Calculations on germanium on the copper site in Al$_3$Cu$_2$ (P$\bar{3}$m1) (1 in 12) with r²SCAN+SOC yield a density of states within about 0.4 eV of the Fermi level of 0.251 states/eV per atom.